Simulation summary

[PET-OMat-S (machine-learned potential)] W2RuPt (P4/mmm): volume per atom = 15.2 A^3/atom
[HSE06] InBiO4 (Cmcm): volume per atom = 15.4 A^3/atom